Simulation summary

Q: What does r2SCAN give for Ti4Sr3BaO12 [I4mm]?
A: The depth of the self-trapped hole's level is 1.15 eV and the hole self-trapping energy is 0.21 eV.

Task: estimate the r2SCAN+rVV10 result for HoCrO4 (holmium chromate(V)) [I4_1/amd] (remark: 4f moments left out).
Answer: magnetic moment 0.17 μB per atom

Q: What does r2SCAN give for a (101)-oriented Ti2CaO5 surface [Pmmn]?
A: The surface energy is 0.99 J/m².

Q: What does r2SCAN+U give for Mg3MnO4 [C2/m]?
A: The formation energy is -2.76 eV per atom.